r2SCAN meta-GGA predicts that C2Cs2NaO6 (R-3m, rhombohedral) has an average Bader volume per Cs atom of 32.2 Å³, an average Bader volume per Na atom of 9.0 Å³, an average Bader volume per C atom of 3.1 Å³ and an average Bader volume per O atom of 16.8 Å³.

r2SCAN meta-GGA predicts that AuCoTa2 (P4mm, tetragonal) has an average Bader volume per Ta atom of 15.4 Å³, an average Bader volume per Co atom of 13.2 Å³ and an average Bader volume per Au atom of 19.7 Å³.

r2SCAN meta-GGA predicts that B3Pt4 (C2/c, monoclinic) has an average Bader volume per Pt atom of 17.3 Å³ and an average Bader volume per B atom of 6.3 Å³.

r2SCAN meta-GGA gives BaPt2S3 (P41212, tetragonal) an average Bader volume per Ba atom of 28.2 Å³, an average Bader volume per Pt atom of 22.5 Å³ and an average Bader volume per S atom of 23.5 Å³.

r2SCAN meta-GGA predicts that RhSr6Zn (Amm2, orthorhombic) has an average Bader volume per Sr atom of 46.3 Å³, an average Bader volume per Rh atom of 42.0 Å³ and an average Bader volume per Zn atom of 34.7 Å³.

r2SCAN meta-GGA gives Ge3Ni2Y (I4/mmm, tetragonal) an average Bader volume per Y atom of 14.8 Å³, an average Bader volume per Ni atom of 14.3 Å³ and an average Bader volume per Ge atom of 18.2 Å³.

r2SCAN+rVV10 predicts that BaCuBr3 (P21/c) has an average Bader volume per Ba atom of 26.8 Å³, an average Bader volume per Cu atom of 14.5 Å³ and an average Bader volume per Br atom of 35.2 Å³.

r2SCAN meta-GGA predicts that Co5GaSc12 (Immm, orthorhombic) has an average Bader volume per Sc atom of 14.3 Å³, an average Bader volume per Co atom of 27.0 Å³ and an average Bader volume per Ga atom of 36.7 Å³.